When Mg2PbN (R-3m, No. 166) is calculated with G0W0@r2SCAN, the G0W0 electron lifetime at 2 eV is 9.2 fs, the inelastic mean free path of electrons at 2 eV from one-shot GW is 13.5 nm, the inelastic mean free path of electrons at 5 eV from one-shot GW is 2.2 nm, the inelastic lifetime τ of 2 eV holes in the G0W0 approximation is 4.9 fs and the inelastic scattering length of holes at 2 eV in the G0W0 approximation is 2.4 nm.